Simulation summary

Calculations on a Ga atom (bonded to 4 O at 1.85 to 1.89 Å) in amorphous In-Ga-Zn oxide (In:Ga:Zn = 1:4:1) (defect-free, quenched sample 3) with HSE06 on r²SCAN geometries (remark: such values missed their lab check; a learned potential made the glass) yield a C_Q(⁷¹Ga) of 17.6 MHz.
Calculations on a Ga atom (bonded to 4 O; 3.44 Å from the defect) at interstitial H (charge -1; as H on metal; nearest metals Ga at 1.6 Å, Ga at 1.8 Å, Ga at 3.3 Å, Ga at 3.3 Å and Ga at 3.4 Å) in amorphous Ga2O3 with HSE06 on r²SCAN geometries (remark: such values missed their lab check; a learned potential made the glass; usually not the lowest form at this charge) yield a C_Q(⁷¹Ga) of -14.1 MHz.